orthorhombic Cu3FeCsAs2 (Pnma, orthorhombic) by r2SCAN+rVV10 => density 6.53 g/cm³, energy above competing phases 38 meV/atom, cohesive energy 3.67 eV/atom, states at Fermi level 0.28 per eV per atom
tetragonal EuS3 (P-421m, tetragonal) by r2SCAN+D3 => density 4.90 g/cm³, energy above competing phases 99 meV/atom, states at Fermi level 0.09 per eV per atom
hexagonal TaBa3As5 (P63/m, hexagonal) by DFT-r2SCAN => density 6.34 g/cm³, energy above competing phases 69 meV/atom, cohesive energy 4.17 eV/atom, states at Fermi level 0.92 per eV per atom
Be2CrF7 (R-3) by r2SCAN+U => density 2.59 g/cm³, energy above competing phases 13 meV/atom
RbAgSe (P63/mmc) by DFT-PBE => density 4.86 g/cm³, energy above competing phases -37 meV/atom, cohesive energy 2.67 eV/atom
SrI2 (R-3) by r2SCAN+rVV10 => density 3.64 g/cm³, energy above competing phases 54 meV/atom, cohesive energy 3.51 eV/atom [measured: SrI2 (Pbca): density 4.55 g/cm³, cohesive energy 225.5 kcal/mol]
orthorhombic K2P3 (Fddd, orthorhombic) by LAK => density 1.99 g/cm³, energy above competing phases -43 meV/atom
Cu3PSe3S (Pmn21) by r2SCAN+D3 => density 5.32 g/cm³, energy above competing phases -1 meV/atom
GeSi2O6 (P32) by DFT-r2SCAN => density 3.21 g/cm³, energy above competing phases 34 meV/atom, cohesive energy 5.92 eV/atom
tetragonal MoFe2O6 (P42/mnm, tetragonal) by r2SCAN+U => density 5.26 g/cm³
tetragonal Re2Ta (I4/mmm, tetragonal) by DFT-PBE => density 19.16 g/cm³, cohesive energy 8.04 eV/atom, states at Fermi level 0.67 per eV per atom
monoclinic Na4P2O7 (Cm, monoclinic) by DFT-r2SCAN => density 2.61 g/cm³, energy above competing phases 71 meV/atom, cohesive energy 4.73 eV/atom [measured: Na4P2O7 (hexagonal): density 2.534 g/cm³]
orthorhombic WOF2 (Ima2, orthorhombic) by r2SCAN+rVV10 => density 7.05 g/cm³, energy above competing phases 186 meV/atom, cohesive energy 5.58 eV/atom
trigonal PdBrCl (P3m1, trigonal) by r2SCAN+rVV10 => density 4.83 g/cm³, energy above competing phases 24 meV/atom, cohesive energy 2.94 eV/atom
tetragonal WCrRa2O6 (I4/mmm, tetragonal) by r2SCAN+U+rVV10 => density 9.21 g/cm³
scheelite-type RbTcO4 (I41/a) by DFT-r2SCAN => density 3.66 g/cm³, cohesive energy 4.91 eV/atom